Simulation summary

formula & case & method & remark & BE of occupied level 1 (levels counted from the highest, degeneracies grouped) [eV] & BE of occupied level 2 (levels counted from the highest, degeneracies grouped) [eV] & BE of occupied level 3 (levels counted from the highest, degeneracies grouped) [eV] & BE of occupied level 4 (levels counted from the highest, degeneracies grouped) [eV] & BE of occupied level 5 (levels counted from the highest, degeneracies grouped) [eV] & BE of occupied level 6 (levels counted from the highest, degeneracies grouped) [eV] \\
\hline
gaseous RhOBr & name: bromooxorhodium & G0W0@ωB97X-D3(BJ)//ωB97X-D3(BJ) & not checked against measurements & 9.8 & 9.9 & 10.0 & 10.0 & 10.5 & 10.9 \\